Computed values

## SrSnTe2 (#166)
r2SCAN+rVV10 results
1D u_rms(Sr) at 0 K: 0.046 Å
1D u_rms(Sn) at 0 K: 0.049 Å
1D u_rms(Te) at 0 K: 0.042 Å

## ordered Cu3Ta0.5Nb0.5S4 (#115)
r2SCAN results
1D u_rms(Cu) at 0 K: 0.052 Å
1D u_rms(Ta) at 0 K: 0.030 Å
1D u_rms(Nb) at 0 K: 0.034 Å
1D u_rms(S) at 0 K: 0.051 Å

## BaCaAuBi (#216)
r2SCAN+rVV10 results
1D u_rms(Ba) at 0 K: 0.042 Å
1D u_rms(Ca) at 0 K: 0.063 Å
1D u_rms(Au) at 0 K: 0.056 Å
1D u_rms(Bi) at 0 K: 0.038 Å

## LaRu2As2 (#139)
r2SCAN results
1D u_rms(La) at 0 K: 0.038 Å
1D u_rms(Ru) at 0 K: 0.039 Å
1D u_rms(As) at 0 K: 0.041 Å

## Na2O2 (P-62m)
r2SCAN results
1D u_rms(Na) at 0 K: 0.061 Å
1D u_rms(O) at 0 K: 0.063 Å

## ordered ZnTe0.5Se0.5 (#122)
r2SCAN+rVV10 results
1D u_rms(Zn) at 0 K: 0.049 Å
1D u_rms(Te) at 0 K: 0.038 Å
1D u_rms(Se) at 0 K: 0.042 Å

## BaMoO3(SeO3) (#14)
r2SCAN results
1D u_rms(Ba) at 0 K: 0.041 Å
1D u_rms(Mo) at 0 K: 0.036 Å
1D u_rms(Se) at 0 K: 0.039 Å
1D u_rms(O) at 0 K: 0.064 Å

## Ba3Si4 (#136)
r2SCAN results
1D u_rms(Ba) at 0 K: 0.042 Å
1D u_rms(Si) at 0 K: 0.058 Å

## ZnSnF6 (R-3)
r2SCAN results
1D u_rms(Zn) at 0 K: 0.043 Å
1D u_rms(Sn) at 0 K: 0.035 Å
1D u_rms(F) at 0 K: 0.065 Å

## CuRu2O6 (#136)
r2SCAN results
1D u_rms(Cu) at 0 K: 0.038 Å
1D u_rms(Ru) at 0 K: 0.030 Å
1D u_rms(O) at 0 K: 0.055 Å

## MgAl2S4 (Fd-3m)
r2SCAN results
1D u_rms(Mg) at 0 K: 0.055 Å
1D u_rms(Al) at 0 K: 0.053 Å
1D u_rms(S) at 0 K: 0.049 Å

## InI (Cmcm)
r2SCAN+rVV10 results
1D u_rms(In) at 0 K: 0.059 Å
1D u_rms(I) at 0 K: 0.050 Å

## Ni2TiIn (#225)
r2SCAN results
1D u_rms(Ni) at 0 K: 0.050 Å
1D u_rms(Ti) at 0 K: 0.043 Å
1D u_rms(In) at 0 K: 0.037 Å

## CuSnIrS4 (Imma)
r2SCAN results
1D u_rms(Cu) at 0 K: 0.051 Å
1D u_rms(Sn) at 0 K: 0.035 Å
1D u_rms(Ir) at 0 K: 0.027 Å
1D u_rms(S) at 0 K: 0.045 Å

## Mg7SiN6 (Ibam)
r2SCAN results
1D u_rms(Mg) at 0 K: 0.051 Å
1D u_rms(Si) at 0 K: 0.039 Å
1D u_rms(N) at 0 K: 0.054 Å

## Sr2YBiO6 (P21/c)
r2SCAN results
1D u_rms(Sr) at 0 K: 0.042 Å
1D u_rms(Y) at 0 K: 0.034 Å
1D u_rms(Bi) at 0 K: 0.026 Å
1D u_rms(O) at 0 K: 0.061 Å